compound  symmetry  method  N(EF) [per eV per atom]
YRuGa2  No. 11  DFT (r2SCAN)  0.48